Within r²SCAN + Kubo-Greenwood on PBEsol geometries, B atoms randomly occupying interstitial sites in cubic Ru-Al compound RuAl (space group Pm-3m) (concentration of 11.8 per 100 host sites, no thermal vibrations, isotropic average) (remark: not checked against measurements) is found to have an electrical resistivity in the T → 0 limit of 41.4 micro-ohm cm and a ρ_res/c (c = defect concentration) of 3.5 μΩ cm per % of sites.

Within optB88-vdW on rev-vdW-DF2 geometries, an ordered monolayer of the sulfonic acid C4H10O3S (R-SO3H → RSO3* + H*, R = butyl, H* on a surface anion) on bare rutile SnO2(110) (remark: not checked against measurements; sensitive to the slab's thickness; a small difference, which magnifies errors) is found to have a reaction energy ΔE_r per molecule inserted into the monolayer (from 2.33 to 3.11 molecules/nm², negative if downhill) of -2.1 eV.